[PBEsol] L10 NiPt [P4/mmm], As substituting for Ni, 25% As: density of states within about 0.4 eV of the Fermi energy = 1.159 states/eV per atom, spin polarization P close to the Fermi level = -28.91 %, cell spin magnetic moment = 2.367 μB, largest local magnetic moment (spin contribution) = 0.623 μB
[HSE06] chalcopyrite CuGaSe2, Ta replacing Ga, 1 out of 10: calculated E_LUMO − E_HOMO = 0.645 eV, cell spin magnetic moment = 2 μB, largest local magnetic moment (spin contribution) = 1.165 μB